compound, system, method, remark, result
NiAl thermal ALD (Ni(CH2CHCH2)Cp/purge/Al(C2H5)3/purge) on Al-terminated NiAl(100), "doses: 10 Pa for 2 s then 100 Pa for 10 s, with 5 s purges", a mean-field microkinetic model on optB88-vdW//rev-vdW-DF2 (worse than guessing on published processes), "this model missed its lab check; growth from the precursor alone may be false; the precursor already loosens a ligand as it lands; the model has no sink for the precursor's carbon, so any that stays limits growth; growth, with solid C favoured; the co-reactant alone keeps depositing its own metal", "net GPC (Al, 300 °C) 1.4 atoms/nm²; net GPC (Ni, 300 °C) 1.4 atoms/nm²"
"thermal ALD of CuAl on Al/Cu-terminated η2-CuAl(001) (axes b < c < a) from Cu(hfac)2, then Al(CH3)2Cl, then H2", "doses: 10 Pa for 2 s then 100 Pa for 10 s then 100 Pa for 10 s, with 5 s purges, hfac: hexafluoroacetylacetonate", a mean-field microkinetic model on RPBE//rev-vdW-DF2 (worse than guessing on published processes), "this model missed its lab check; the precursor already loosens a ligand as it lands; the model has no sink for the precursor's carbon, so any that stays limits growth; saturation is unsure, as dense layers rebuild the surface; the cycles deposit an excess of the co-reactant's metal, with solid C favoured", "net GPC (Al, 400 °C) 210 atoms/nm²; net GPC (Cu, 400 °C) 0.00 atoms/nm²"